First-principles data

## Ba3 Ca1 O10 Ti4 (#139)
HSE06 results
energy of formation: -2.93 eV/atom

## Ba3 O9 Ti2 Zr1 (#25)
rigid-ion Morse (force field) results
remark: doubtful
volume: 13.5 Å³/atom

## Mo2 Rh1 Ta3 (#123)
SevenNet-l3i5 (machine-learned potential) results
energy of formation: -0.33 eV/atom

## C6 Fe1 Mn1 N6 Rb2 (#225), -0.5% uniaxial strain along [111]
r2SCAN results
volume: 15.6 Å³/atom

## Ge2 O4 Pt1 (#14)
r2SCAN+rVV10 results
energy of formation: -1.16 eV/atom

## Ni2 Pt1 (#164)
PBEsol results
density of states within about 0.2 eV of the Fermi level: 1.577 states/eV per atom
mean Fermi velocity: 2.855 10⁵ m/s
spin polarisation near the Fermi level: -74.93 %
largest spin moment on one atom: 0.712 μB
orbital moment of the most magnetic element: 0.059 μB

## Au1 Fe1 Pd3 (#63), on the lattice of FePd3Cu
HSE06 results
net moment: 0.89 μB/atom

## C₄H₉NO₂Se (#2), +0.5% uniaxial strain along [010]
DD-r2SCANH results
computed smallest direct gap: 6.950 eV

## Pt4 S1 Te9 Zr1 (#8)
r2SCAN+rVV10 results
energy of formation: -0.55 eV/atom

## Cr1 Ga1 Ni2 (#123)
PBEsol results
computed band gap: 0.00 eV

## Cu6 S4 Se3 Te1 V2 (#8), +1% biaxial strain in the (001) plane
PBEsol results
remark: doubtful
mean electron mass: 1.44 m_e

## Mn3 W5 (#139)
LDA results
remark: doubtful: it includes the strain energy of another functional's geometry
energy of formation: 0.14 eV/atom